Simulation summary

Crystal, Space group, System, Method, Remark, Result
amorphous InGaZnO4, -, "Zn atom (bonded to 4 O; 3.74 Å from the defect) at an O vacancy holding one H (charge +1; as H on metal; the missing O was bonded to 1 Ga and 2 Zn; nearest metals Zn at 1.9 Å, Zn at 2.1 Å, Ga at 2.1 Å, Zn at 2.8 Å and In at 3.3 Å)", r²SCAN, such values missed their lab check; a learned potential made the glass; includes a lasting rearrangement of the glass, QCC C_Q for Zn-67 -19.9 MHz; electric field gradient asymmetry parameter 0.19
titanium nitride (TiN), "Fm-3m, #225", "[011]-oriented step edge on the (100) face, (9 -1 1) vicinal, 13.4 Å terraces, step height 1 layer, no reconstruction, 2nd-lowest-energy edge termination (PBEsol, midpoint μ), min. CN = 3 at Ti, N deficit 0.5 atoms/period vs bulk + terraces", r2SCAN+rVV10 on rescaled PBEsol geometries, "run without spin, though a magnetic state lies lower; such dipoles came out smaller than the few measured ones", step dipole moment per repeat unit (positive when it reduces the work function) -0.289 D
α-aluminum oxide, -, "C_Al center, charge +3, spin 1, about C1 symmetry, nucleus: O with 3 Al at 1.79 to 1.86 Å, 2.67 Å from the atom with the most spin", HSE06, -, ¹⁷O HFC principal value A_ii (lowest in magnitude) -0.57 MHz; principal component of A(¹⁷O) with the second-largest magnitude -2.33 MHz; largest-magnitude principal value of the ¹⁷O hyperfine tensor -11.0 MHz; core spin-polarisation contribution to A_iso(¹⁷O) 3.11 MHz
beta-gallium(III) oxide, -, "P_O center, O site (CN = 3, incl. 2 Ga_tet), net charge +1, relaxed geometry with off-site P", PBEsol, -, "interatomic distance between P and the closest of the oxygen atoms neighboring it or its unrelaxed position 1.74 angstrom; stretching constant k(P–O) for the nearest O among atoms neighboring P or its starting site 12.7 eV/Å²; length of each of the 2 shortest P–Ga contacts, counting neighbors of P and of its unrelaxed position 2.22 angstrom; longitudinal force constant between P and each of the 2 nearest Ga atoms neighboring it or its starting site 12.5 eV/Å²; P–Ga distance for the 3rd nearest Ga atom among the neighbors of P and of its initial site 2.24 angstrom; stretching constant k(P–Ga) for the 3rd nearest Ga among atoms neighboring P or its starting site 11.9 eV/Å²"
XeF2 on chlorinated r-TiO2(110) with terminal and bridging Cl densities of 2.6 and 2.6 nm⁻², -, "molecular adsorption, coverage 0.87 nm⁻²", RPBE-D3//r2SCAN+rVV10, "not checked against measurements; depends on the slab's thickness; at best metastable, as a reacted form is lower in r2SCAN+rVV10", "E_slab+ads − E_slab − E_ads,free -0.69 eV"
adsorbate-free Ru(0001), -, "surface Ru atom (bonded to 9 Ru, and to N of the adsorbate; level with the adsorbate-free surface's top heavy atom) beside intact adsorbed 1,2,4-triazole, surface concentration Γ = 0.99 nm⁻²", r2SCAN on r2SCAN+rVV10 geometries, -, initial-state Bader charge of Ru (no core hole) 0.12 e; Bader charge of Ru with the core hole (hole charge included) -0.17 e
4H-SiC, P63mc, "B on C's site next to O on C's site, 4H polytype, charge -1, C1 symmetry, atom: the defect's O, with 2 Si as neighbours", RPBE at r2SCAN's lattice, -, highest single-atom vibrational wavenumber with all other atoms frozen 783 1/cm
otherwise clean Si(001)-2×1 in which the first atom's dimer partner is one Ga atom, -, "reaction Cl* + H* → HCl(g) (recombinative desorption) at neighbouring atoms of two dimers in one row (Si-Cl and Si-H), A = 2.36 nm² per surface cell", rev-vdW-DF2//r2SCAN+rVV10, not checked against measurements, reaction energy to the separated products 2.61 eV; reaction energy with products still adsorbed 2.19 eV; energy required to desorb the gaseous product 0.42 eV
monoclinic HfO2, P21/c, "Zr on Hf's site, charge -1, spin 1/2, about C1 symmetry, nucleus: O with 3 Hf at 2.12 to 2.24 Å and 1 Zr at 2.25 Å, 2.25 Å from the atom with the most spin", HSE06, "the sign means little, as η is near 1", ¹⁷O C_Q -0.47 MHz; asymmetry parameter η 0.99
Ge-Si bond breaking by F⁻(aq) in SiGe modeled as a GeH3-SiH3 cluster, -, "adduct-free direct pathway, 1 M etchant, 3 added explicit waters", ωB97M-V/SMD//B3LYP-D4, this method missed its lab check; the change with temperature is unreliable; ωB97M-V's barriers for Ge and SiGe are far above those from measured etch rates, Gibbs energy of activation at 80 °C taken as the largest increase from the reactants or any preceding minimum 171.9 kJ mol⁻¹; base-10 logarithm of the per-bond Eyring rate in s⁻¹ at 80 °C and an etchant concentration of 1 mol L⁻¹ -12.6
the gas-phase dissociative electron attachment e⁻ + TeBr → Te + Br⁻, -, -, CCSD(T)//ωB97X-D3(BJ), not checked against measurements, thermochemical reaction threshold ΔE(0 K) -1.14 eV
"aqueous Ge(OH)3-OSi(OH)3 + HF reaction (Ge–O cleavage, SiGe oxide cluster model)", -, "plus 3 explicit H2O, etchant conc. 1 M, proceeding associatively", LC-ωPBE-D3(BJ)/SMD//B3LYP-D4, this method missed its lab check; the change with temperature is unreliable, base-10 logarithm of the per-bond Eyring rate in s⁻¹ at 80 °C and an etchant concentration of 1 mol L⁻¹ 6.2
BH2OH(a) → BH2(a) + OH(a) on the molybdenum (321) surface, -, -, optB88-vdW//rev-vdW-DF2, the same calculation in rev-vdW-DF2 missed its lab check, "activation energy (E_a) relative to the adsorbed reactant state 0.30 eV; E_a,app (from the gas-phase reactant) -1.66 eV"
SiHCl2* dissociation to SiHCl* + Cl* at the (111) surface of nickel, -, -, RPBE//rev-vdW-DF2, not checked against measurements, "reaction energy E_rxn, non-interacting separate adsorbates -0.41 eV"
the reaction CH3CH2C* → CH3CHC* + H* on Si-terminated tetragonal MoSi2(112), -, -, harmonic transition-state theory on rev-vdW-DF2, this method missed its lab check on barriers; the surface itself rearranges, base-10 logarithm of the per-site reverse rate constant in s⁻¹ at 300 °C and unit coverages 4.7
(0001) surface of β-Si3N4 covered by 6.0 NH2 and 6.0 NH per nm², -, "reaction N-H* + ZrCp(NMe2)3 → N-Zr(C5H5)(NMe2)2* + HNMe2 (first ligand exchange), A = 1.50 nm² per surface cell", r2SCAN+rVV10, -, "ZPE contribution to the surface reaction barrier E_a, referenced to the adsorbed reactant -0.10 eV; ZPE correction to the apparent activation barrier, measured from the separated reactants -0.07 eV; change in the pre-reaction adsorption energy on including ZPE 0.03 eV; ΔZPE of reaction (separated reactants → separated products) 0.00 eV"
copper (Cu), "Fm-3m, #225", "substitutional-interstitial Zr-H pair (Zr on the Cu site), periodic simulation cell of 108 sites", r²SCAN, "not checked against measurements; only an order of magnitude, with no vibrational entropy", log10 of the equilibrium association constant K = [XY]/([X][Y]) in dilute solution at 100 °C (pair and free-solute concentrations per host atom) 1.9; log10 of the equilibrium association constant K = [XY]/([X][Y]) in dilute solution at 400 °C (pair and free-solute concentrations per host atom) 1.7
ZrO2 (Pca2₁) doped with Ce at 3.12% of the cation sublattice, -, "stress-free, one Zr31CeO64 SQS, homogeneous ferroelectric reversal along the tetragonal-mediated path", r2SCAN+rVV10, this method missed its lab check; real films switch at far lower fields, "intrinsic E_c from the steepest slope of the path (forward) 9.8 MV/cm; E_c,int from the path's maximum slope, backward direction 9.8 MV/cm"
amorphous SiO2 with 4.1 OH/nm², -, "reaction MoOF4 → MoOF3* + F* at a full inhibitor layer of (dimethylamino)trimethylsilane (bound by SiMe3(NMe2) + H* → SiC3H9* + C2H7N; 2.8 per nm²), 1.45 nm² supercell, gas pressure 10 Pa", transition-state theory on rev-vdW-DF2//r2SCAN+rVV10, not checked against measurements; an unconfirmed saddle; one patch of a glass that a learned potential made; the slab has a lower form; with estimated vibrations, "lg(k/s⁻¹) for the reaction starting from the adsorbed state, 400 °C 1.2"
the coincidence interface of Al-terminated θ-CuAl2(001) with Ti(0001), -, "matched at 3:15 surface cells, rotated by 15°, Ti strained by 0.1% and -3.6%", RPBE, "not checked against measurements; an idealized interface; the partner is strained, as a thick film wouldn't be; the partner has distorted; the interface was relaxed in a higher electronic state; its electronic or magnetic state is unsure", "work of separation for cleavage within the CuAl2, with its interfacial layer left attached 1.75 J m-2"
Se interstitial defect inside an unsupported 2H-WSe2 monolayer with 4% in-plane biaxial tensile strain, -, -, r2SCAN+rVV10 + SOC, the same atoms are lower as another defect; its spin or shape changed in this method; such values missed their lab check, (0/+) thermodynamic transition level above the valence band edge 0.19 eV; (0/+) thermodynamic transition level below the conduction band edge 0.77 eV; defect level ε(+1/0) with respect to the vacuum level -5.07 eV
polar orthorhombic ZrO2 (space group Pca2₁), -, "stress-free, uniform polarization reversal through the tetragonal structure", r²SCAN, the same calculation in r2SCAN+rVV10 missed its lab check; real films switch at far lower fields, "intrinsic E_c from the steepest slope of the path (forward) 10.5 MV/cm; E_c,int from the path's maximum slope, backward direction 10.4 MV/cm"
ordered Hf0.5Zr0.5O2, "Pc, #7", "v_Zr center, -4 charge state, polar o-phase, Hf and Zr ordered on alternate (001) planes", r²SCAN, -, QTAIM charge of a single O atom 2.2 Å away from the defect centre -1.21 e; average partial charge from Bader analysis of 2 oxygen atoms 2.3 Å away from the defect center -1.25 e; average partial charge from Bader analysis of 2 oxygen atoms 2.4 Å away from the defect center -1.29 e; average partial charge from Bader analysis of 2 oxygen atoms 2.5 Å away from the defect center -1.25 e; QTAIM charge of a single O atom 3.3 Å away from the defect centre -1.32 e; average partial charge from Bader analysis of 2 hafnium atoms 3.3 Å away from the defect center 2.65 e
the gas-phase dissociative ionization e⁻ + Si(NMe2)2(OiPr) → Si(NMe2)(OiPr)⁺ + NMe2 + 2 e⁻, -, -, ωB97M-V//ωB97X-D3(BJ), not checked against measurements, thermochemical reaction threshold ΔE(0 K) 9.67 eV